Simulation summary

* Sr6SnSiO2 (#123): LAK (remark: doubtful: it includes the strain energy of another functional's geometry) formation energy -1.53 eV per atom
* TiMo4Cu (#216): PBEsol+SOC density of states within about 0.2 eV of the Fermi level 1.245 states/eV per atom
* MgScRhPt (#111): SG4 (remark: doubtful) energy relative to the F-43m order -8.222 meV/atom
* CaSnCl4 (C2/m), +1.2% biaxial strain in the (100) plane: RS-DDH calculated band gap 4.66 eV
* NiZnC4N4 (#132), under 9 GPa: HSE06 calculated band gap 4.65 eV
* Au2CuSb (#123), using the Au2CuBi cell parameters: WC calculated band gap 0.00 eV
* Al6P3AsSb2 (P3m1): PET-MAD-S 1.6 (machine-learned potential) volume 23.7 Å³ per atom
* K4NiO4 (#12): r²SCAN formation energy -1.28 eV per atom